Calculated properties

Within SevenNet-0 (machine-learned potential), Sn3SiS8 [No. 47] (remark: doubtful: it relaxed to a cell whose proportions differ from the given one's by over 8%) is found to have a lowest zone-center optical phonon frequency (negative if imaginary) of -206.3 cm⁻¹.
Within GFN1-xTB (tight binding), 2H-SiC [No. 186] (-2% biaxial strain in the (11-20) plane) is found to have a lowest zone-center optical phonon frequency (negative if imaginary) of 226.9 cm⁻¹.
Within DFT-PBEsol, LiPd2Ga [Fm-3m] (on the lattice of LiPd2Sn) is found to have a lowest zone-center optical phonon frequency (negative if imaginary) of 91.98 cm⁻¹.
HfSi7C8 [P3m1] was studied in GFN1-xTB (tight binding), where its lowest zone-center optical phonon frequency (negative if imaginary) equals 35.30 cm⁻¹.
Within SevenNet-l3i5 (machine-learned potential), AlCu6Si [No. 25] is found to have a lowest zone-center optical phonon frequency (negative if imaginary) of 86.04 cm⁻¹.
Within DFT-r2SCAN, GaSc4N5 [I4/m] is found to have a lowest zone-center optical phonon frequency (negative if imaginary) of 85.54 cm⁻¹.
Within DFT-PBE, cubic MoPbO3 (at 6 GPa) is found to have a lowest zone-center optical phonon frequency (negative if imaginary) of 74.28 cm⁻¹.
Al2Ga3InN6 [No. 8] was studied in PET-OMAD-S+D3(BJ) (machine-learned potential), where its lowest zone-center optical phonon frequency (negative if imaginary) equals 93.63 cm⁻¹.
Within PET-MAD-S 1.6 (machine-learned potential), B20 RuSi is found to have a lowest zone-center optical phonon frequency (negative if imaginary) of 137.2 cm⁻¹.
Ga5InSbAs5 [No. 156] was studied in PET-OMAD-S (machine-learned potential), where its lowest zone-center optical phonon frequency (negative if imaginary) equals 28.17 cm⁻¹.
A 2D sheet of MoWS2Se2 (+0.8% uniaxial strain along a shortest lattice vector) was studied in PET-MAD-S 1.6+D3(BJ) (machine-learned potential), where its lowest zone-center optical phonon frequency (negative if imaginary) equals 119.9 cm⁻¹.
Within MACE-MPA-0 (machine-learned potential), Al2CoRh [No. 123] (-0.75% uniaxial strain along [100]) is found to have a lowest zone-center optical phonon frequency (negative if imaginary) of 168.4 cm⁻¹.